{"formula": "TaRhAl2", "sg": "P4/mmm", "case": "(110) surface, 16.5 Å film", "xc": "PET-MAD-S 1.6 (machine-learned potential)", "surface energy per unit area [J m-2]": 2.14}
{"formula": "La₃YPt₈ intermetallic", "sg": "Cm", "case": "point defect Ba_{La} (next to 4 La and 12 Pt), substitution level 1/9", "xc": "DFT (r2SCAN)", "ΔE_sub [eV]": 0.93}
{"formula": "Y₂SiSe", "sg": "P4/mmm", "case": "point defect V_{Y}⁰ (next to 2 Se and 4 Si), 32-atom simulation cell", "xc": "DFT (r2SCAN)", "N(E) within ~0.4 eV of EF [states/eV per atom]": 0.322}
{"formula": "ordered Cs₀.₅Li₂.₅Bi", "sg": "P3m1", "xc": "PET-MAD-S 1.6+D3(BJ) (machine-learned potential)", "shear modulus (VRH average) [GPa]": 11.96, "Young's modulus (Voigt–Reuss–Hill average) [GPa]": 29.18, "elastic stiffness constant C11 [GPa]": 49.22, "elastic stiffness constant C12 [GPa]": 8.97, "elastic stiffness constant C13 [GPa]": 0.78, "elastic stiffness constant C33 [GPa]": 39.30}